Simulation summary

With DFT-HSE06, we obtain for an O atom (bonded to 3 Al at 1.77 to 1.81 Å; 2.7 Å from the defect's centre; 1.1 Å into the amorphous Al2O3 from the interface) at an O vacancy (charge +2; 1.1 Å into the amorphous In3GaZn2O8 from the interface) in a stack of amorphous Al2O3/amorphous In3GaZn2O8 heterostructure (remark: one small model of the interface; includes a wider rearrangement of the stack) an oxygen partial atomic charge (IAO scheme, ground state) of -0.89 e.
Calculations on H3PO4-mediated hydrolysis of the Si-O bond in the Si(CH2CH2CF3)(OH)2-OSiH3 cluster (low-k film or silane monolayer model) in aqueous solution (associative attack at 1 molar etchant, with 3 more water molecules included explicitly) with PBE0-D3(BJ)/SMD//B3LYP-D4 (remark: this method missed its lab check) yield a G_rel of the reactant complex (RC) at 25 °C, with the infinitely separated reactants set to zero of 28.1 kJ mol⁻¹, a G(first intermediate, adduct) − G(separated reactants) at 25 °C of 77.0 kJ mol⁻¹, a ΔG of the second intermediate vs. separated reactants (adduct, 25 °C) of 91.3 kJ mol⁻¹, a ΔG(TS3, Si–O cleavage + H transfer) vs. separated reactants at 25 °C of 90.5 kJ mol⁻¹ and a relative Gibbs energy of the post-reaction complex (25 °C, separated reactants as zero) of 39.9 kJ mol⁻¹.
Calculations on an oxygen vacancy neighboring a boron atom occupying a magnesium lattice site in periclase (MgO) (charge +2, spin 1/2, about Cs symmetry, nucleus: Mg with 5 O at 2.03 to 2.10 Å, with the most spin) with PBEsol on HSE06 geometries yield a ²⁵Mg quadrupolar coupling constant C_Q of 4.46 MHz and a Voronoi spin population of the atom of 0.150 electrons.
With LAK with a full core hole on r2SCAN geometries, we obtain for an O atom (of a hydroxyl; neighbours Zn at 1.97 Å (which has 4 O), In at 2.12 Å (4 O), In at 2.49 Å (6 O); H at 0.975 Å; 0.97 Å from the defect) at interstitial H (charge +1; as a hydroxyl; nearest metals Zn at 2.4 Å, In at 2.6 Å, In at 2.9 Å, In at 3.1 Å and Ga at 3.2 Å) in low-density a-InGaZnO4 (ρ = 5.24 g/cm³) (remark: such values missed their lab check; a learned potential made the glass) a chemical shift of the O K absorption edge onset vs. the same atom with the defect absent of 2.81 eV and a ΔE_centroid (O K-edge XAS, relative to the same atom without the defect) of 0.72 eV.
Calculations on the reaction Al(N(CH3)2)3* → Al(N(CH3)2)2* + N(CH3)2* on Al/Ni-terminated NiAl(110) precovered with 1.2 iPr-amd per nm² (1.64 nm² cell, iPr-amd: N,N'-diisopropylacetamidinate) with harmonic transition-state theory on optB88-vdW//rev-vdW-DF2 (remark: the same calculation in rev-vdW-DF2 missed its lab check on clean surfaces' barriers; may be too fast, as any rise to the separated fragments isn't counted) yield a log10(k_f/s⁻¹) at 200 °C of 4.6, a log10(k_f/s⁻¹) at 300 °C of 6.1 and a log10(k_f/s⁻¹) at 400 °C of 7.2.
Calculations on an O atom (bonded to 3 In and 1 Ga; 3.93 Å from the defect) at an O vacancy holding one H (charge -1; as H on metal; the missing O was bonded to 2 In and 1 Ga; nearest metals Ga at 1.5 Å, In at 1.8 Å, In at 2.3 Å, Ga at 3.0 Å and Ga at 3.3 Å) in amorphous indium-gallium oxide (1:1 In:Ga) with LAK on r2SCAN geometries (remark: such values missed their lab check; a learned potential made the glass; it may ionize in a larger cell; metals trap two of the electrons, and in HSE06 such forms are almost never as stable as charge +1) yield a ¹⁷O quadrupole coupling constant (C_Q) of 2.95 MHz.
Calculations on an O atom (bonded to 1 Si at 1.59 Å and 1 Zn at 1.88 Å with an angle of 134°; 1.7 Å from the defect's centre; 0.7 Å into the amorphous InGaZnO4 from the interface) at interstitial H (charge +1; 2.5 Å into the amorphous InGaZnO4 from the interface) in a stack of amorphous SiO2 on amorphous InGaZnO4 with r2SCAN ΔSCF on HSE06 geometries (remark: atoms' shifts narrowly missed their lab check; one small model of the interface) yield an O 1s chemical shift relative to the same atom in the absence of the defect of 0.52 eV.
Calculations on the bimolecular gas-phase abstraction step CH3 + SiCl(CH3)3 → CH3Cl + Si(CH3)3 with r2SCAN-D4//ωB97X-D3(BJ) yield a heat of reaction ΔH at 298 K of 147.6 kJ mol⁻¹.